Calculated properties

NCCN/Ir(111) adsorption system by rev-vdW-DF2 -> shortest N-Ir distance (adsorbate N, surface Ir) 2.01 Å, shortest C-Ir distance (adsorbate C, surface Ir) 2.03 Å, d_max(N-C) within the adsorbate 1.36 Å, C–C bond length in the adsorbate 1.42 Å